Relaxed structures from a DFT study of perovskite CaTiO3 with 2 Bi for Ca and 1 Ca vacancy in 8 formula units; lowest arrangement found, stress-free

They can include metastable forms, forms that only their symmetry keeps from distorting, and reference structures, such as a clean host or a free molecule. Many lattices were held, and may come from another functional. Learned potentials proposed many of the starting structures, and made any amorphous part.

A crystal, started in the perovskite structure (Bi2Ca5Ti8O24), loosely relaxed in PBEsol with the lattice free:
{"group": "Pmm2", "cell": {"a": 7.548, "b": 7.71, "c": 7.895}, "sites": [["Bi", "1a", 0, 0, 0.054], ["Bi", "1d", 0.5, 0.5, 0.5632], ["Ca", "1a", 0, 0, 0.4972], ["Ca", "1b", 0, 0.5, 0.0158], ["Ca", "1b", 0, 0.5, 0.5573], ["Ca", "1c", 0.5, 0, 0.0605], ["Ca", "1c", 0.5, 0, 0.5114], ["O", "2e", 0.2079, 0, 0.2625], ["O", "2e", 0.2297, 0, 0.7015], ["O", "2f", 0.2582, 0.5, 0.2097], ["O", "2f", 0.2776, 0.5, 0.7478], ["O", "2g", 0, 0.263, 0.1901], ["O", "2g", 0, 0.2857, 0.7832], ["O", "2h", 0.5, 0.2088, 0.2837], ["O", "2h", 0.5, 0.2354, 0.6934], ["O", "4i", 0.2056, 0.2767, 0.4869], ["O", "4i", 0.2818, 0.2051, 0.9903], ["Ti", "4i", 0.2506, 0.2394, 0.7701], ["Ti", "4i", 0.252, 0.2645, 0.2634]]}

A crystal, started in the perovskite structure (Bi2Ca5Ti8O24), loosely relaxed in PBEsol with the lattice free:
{"group": "Pmm2", "cell": {"a": 7.524, "b": 7.707, "c": 7.894}, "sites": [["Bi", "1b", 0, 0.5, 0.5406], ["Bi", "1c", 0.5, 0, 0.0558], ["Ca", "1a", 0, 0, 0.0624], ["Ca", "1a", 0, 0, 0.5078], ["Ca", "1b", 0, 0.5, 0.9916], ["Ca", "1c", 0.5, 0, 0.5041], ["Ca", "1d", 0.5, 0.5, 0.5672], ["O", "2e", 0.2594, 0, 0.6973], ["O", "2e", 0.2904, 0, 0.254], ["O", "2f", 0.2007, 0.5, 0.2139], ["O", "2f", 0.2136, 0.5, 0.7481], ["O", "2g", 0, 0.2064, 0.282], ["O", "2g", 0, 0.2406, 0.6848], ["O", "2h", 0.5, 0.2625, 0.7649], ["O", "2h", 0.5, 0.264, 0.1918], ["O", "4i", 0.2016, 0.2202, 0.9855], ["O", "4i", 0.2937, 0.2827, 0.4834], ["Ti", "4i", 0.2503, 0.2399, 0.7641], ["Ti", "4i", 0.253, 0.267, 0.2589]]}

A crystal, started in the perovskite structure (Bi2Ca5Ti8O24), loosely relaxed in PBEsol with the lattice free:
{"group": "Pmm2", "cell": {"a": 7.613, "b": 7.636, "c": 7.831}, "sites": [["Bi", "1c", 0.5, 0, 0.4497], ["Bi", "1c", 0.5, 0, 0.9481], ["Ca", "1a", 0, 0, 0.4908], ["Ca", "1a", 0, 0, 0.9471], ["Ca", "1b", 0, 0.5, 0.0106], ["Ca", "1d", 0.5, 0.5, 0.4441], ["Ca", "1d", 0.5, 0.5, 0.993], ["O", "2e", 0.2306, 0, 0.3052], ["O", "2e", 0.2845, 0, 0.7471], ["O", "2f", 0.2238, 0.5, 0.8015], ["O", "2f", 0.2853, 0.5, 0.2172], ["O", "2g", 0, 0.2088, 0.7177], ["O", "2g", 0, 0.2729, 0.2931], ["O", "2h", 0.5, 0.2134, 0.2344], ["O", "2h", 0.5, 0.2689, 0.8089], ["O", "4i", 0.2051, 0.2216, 0.0119], ["O", "4i", 0.2972, 0.2775, 0.5104], ["Ti", "4i", 0.2376, 0.2513, 0.2394], ["Ti", "4i", 0.2467, 0.2628, 0.7328]]}

A crystal, started in the perovskite structure (2 Bi, 5 Ca, 24 O and 8 Ti atoms), loosely relaxed in PBEsol with the lattice free:
39
Lattice="7.636 -0.0004 -0.0011 -0.0003 7.624 0.0746 -0.0011 0.0747 7.6819" pbc="T T T"
Ca 0.014 0.236 0.152
Ca 0.014 3.988 0.307
O 2.22 0.061 1.574
O 5.459 0.059 1.57
O 0.024 5.982 1.639
O 3.836 2.234 1.774
Ti 1.978 1.986 1.946
Ti 5.682 1.979 1.942
Ti 1.929 5.824 1.984
Ti 5.705 5.81 1.987
O 0.02 1.621 2.14
O 1.659 3.876 2.228
O 6.018 3.875 2.227
O 3.84 5.637 2.377
Ca 3.83 3.725 3.706
O 2.189 1.665 3.824
O 5.483 1.661 3.823
Ca 3.829 7.625 3.778
O 1.623 6.107 3.879
O 6.06 6.103 3.877
Bi 0.015 0.276 4.085
Bi 0.014 4.104 4.066
O 0.017 2.23 5.402
O 2.166 3.899 5.363
O 5.505 3.899 5.359
O 3.837 6.196 5.607
Ti 1.996 2.072 5.907
Ti 5.67 2.071 5.904
Ti 1.986 5.784 5.938
Ti 5.681 5.787 5.934
O 1.58 0.091 6.029
O 6.093 0.09 6.025
O 0.019 5.384 6.029
O 3.835 1.675 6.062
O 1.544 2.278 7.673
O 6.123 2.278 7.671
O 2.176 5.602 7.728
O 5.505 5.6 7.727
Ca 3.832 7.531 7.674

A crystal, started in the perovskite structure (Bi2Ca5Ti8O24), relaxed in PBEsol with the lattice free:
{"group": "Pm", "cell": {"a": 7.634, "b": 7.627, "c": 7.672, "beta": 91.07}, "sites": [["Bi", "1a", 0.02, 0, 0.4679], ["Bi", "1a", 0.0264, 0, 0.9814], ["Ca", "1a", 0.5214, 0, 0.9672], ["Ca", "1a", 0.5272, 0, 0.4822], ["Ca", "1b", 0.4783, 0.5, 0.5183], ["Ca", "1b", 0.9702, 0.5, 0.0168], ["Ca", "1b", 0.9851, 0.5, 0.5123], ["O", "1a", 0.2003, 0, 0.7242], ["O", "1a", 0.2767, 0, 0.3056], ["O", "1a", 0.6977, 0, 0.2248], ["O", "1a", 0.7782, 0, 0.7895], ["O", "1b", 0.2092, 0.5, 0.2159], ["O", "1b", 0.2929, 0.5, 0.777], ["O", "1b", 0.7274, 0.5, 0.6989], ["O", "1b", 0.7952, 0.5, 0.2765], ["O", "2c", 0.001, 0.2885, 0.7984], ["O", "2c", 0.2091, 0.2888, 0.5066], ["O", "2c", 0.2828, 0.1961, 0.0061], ["O", "2c", 0.4986, 0.2819, 0.3072], ["O", "2c", 0.4997, 0.2094, 0.7129], ["O", "2c", 0.7177, 0.2776, 0.001], ["O", "2c", 0.7918, 0.2141, 0.5037], ["O", "2c", 0.9988, 0.2078, 0.2186], ["Ti", "2c", 0.2553, 0.2602, 0.7485], ["Ti", "2c", 0.2624, 0.2575, 0.2412], ["Ti", "2c", 0.7384, 0.2553, 0.2369], ["Ti", "2c", 0.7501, 0.2544, 0.7452]]}

A crystal, started in the perovskite structure (Bi2Ca5Ti8O24), relaxed in r2SCAN+rVV10 with the lattice free:
{"group": "Pm", "cell": {"a": 7.641, "b": 7.639, "c": 7.674, "beta": 90.98}, "sites": [["Bi", "1a", 0.0198, 0, 0.4684], ["Bi", "1a", 0.0261, 0, 0.9805], ["Ca", "1a", 0.521, 0, 0.9684], ["Ca", "1a", 0.5264, 0, 0.4827], ["Ca", "1b", 0.4799, 0.5, 0.5172], ["Ca", "1b", 0.9711, 0.5, 0.0161], ["Ca", "1b", 0.9855, 0.5, 0.5117], ["O", "1a", 0.2009, 0, 0.7244], ["O", "1a", 0.2753, 0, 0.3055], ["O", "1a", 0.699, 0, 0.2249], ["O", "1a", 0.7785, 0, 0.7891], ["O", "1b", 0.2096, 0.5, 0.216], ["O", "1b", 0.2932, 0.5, 0.7785], ["O", "1b", 0.7278, 0.5, 0.6998], ["O", "1b", 0.7937, 0.5, 0.2769], ["O", "2c", 0.0011, 0.2877, 0.7977], ["O", "2c", 0.2098, 0.2888, 0.5067], ["O", "2c", 0.2823, 0.1963, 0.006], ["O", "2c", 0.4984, 0.2811, 0.3062], ["O", "2c", 0.4997, 0.2096, 0.7126], ["O", "2c", 0.7172, 0.2778, 0.001], ["O", "2c", 0.7911, 0.215, 0.5038], ["O", "2c", 0.9987, 0.2089, 0.2189], ["Ti", "2c", 0.256, 0.2606, 0.7489], ["Ti", "2c", 0.2623, 0.2579, 0.2411], ["Ti", "2c", 0.7384, 0.2555, 0.237], ["Ti", "2c", 0.7497, 0.2547, 0.7456]]}

A crystal, started in the perovskite structure (Bi2Ca5Ti8O24), relaxed in LDA with the lattice free:
{"group": "Pm", "cell": {"a": 7.57, "b": 7.558, "c": 7.584, "beta": 91.11}, "sites": [["Bi", "1a", 0.0186, 0, 0.4708], ["Bi", "1a", 0.0253, 0, 0.9841], ["Ca", "1a", 0.5216, 0, 0.9671], ["Ca", "1a", 0.5285, 0, 0.482], ["Ca", "1b", 0.4739, 0.5, 0.5196], ["Ca", "1b", 0.9703, 0.5, 0.0184], ["Ca", "1b", 0.9841, 0.5, 0.5172], ["O", "1a", 0.1996, 0, 0.7228], ["O", "1a", 0.2778, 0, 0.3057], ["O", "1a", 0.6987, 0, 0.2228], ["O", "1a", 0.7789, 0, 0.7867], ["O", "1b", 0.2106, 0.5, 0.2134], ["O", "1b", 0.2953, 0.5, 0.7782], ["O", "1b", 0.7247, 0.5, 0.6951], ["O", "1b", 0.7977, 0.5, 0.2765], ["O", "2c", 0.0011, 0.2916, 0.7961], ["O", "2c", 0.2091, 0.2906, 0.5051], ["O", "2c", 0.2831, 0.1944, 0.0049], ["O", "2c", 0.4996, 0.2082, 0.7115], ["O", "2c", 0.4997, 0.2822, 0.3085], ["O", "2c", 0.7182, 0.2781, 0.9995], ["O", "2c", 0.7929, 0.2137, 0.5013], ["O", "2c", 0.9997, 0.2085, 0.2164], ["Ti", "2c", 0.2545, 0.2599, 0.751], ["Ti", "2c", 0.2617, 0.2575, 0.2434], ["Ti", "2c", 0.7385, 0.2558, 0.2401], ["Ti", "2c", 0.7478, 0.2554, 0.7474]]}
